First-principles data

According to LAK on r2SCAN geometries, an O atom (bonded to 1 In, 1 Ga and 2 Zn; to 1 In, 1 Ga and 1 Zn without the defect; 2.81 Å from the defect) at interstitial H (charge -1; as a hydroxyl; nearest metals Ga at 2.4 Å, Zn at 2.6 Å, Ga at 2.6 Å, In at 2.7 Å and In at 2.9 Å) in amorphous InGaZnO4 generated with a cooling rate of 3 K/ps (remark: such values missed their lab check; a learned potential made the glass; metals trap two of the electrons, and in HSE06 such forms are almost never as stable as charge +1; includes a lasting rearrangement of the glass) has an oxygen-17 quadrupolar coupling C_Q of 5.63 MHz.